Calculated properties

Pt5Ge (C2/m) by DFT (r2SCAN) -> avg. NN distance at the Pt site (12 neighbors) 2.818 Å
PdPt (C2/m) by DFT (r2SCAN) -> avg. NN distance at the Pt site (12 neighbors) 2.771 Å
CoPtAl5 (Cm) by DFT (r2SCAN) -> avg. NN distance at the Pt site (12 neighbors) 2.760 Å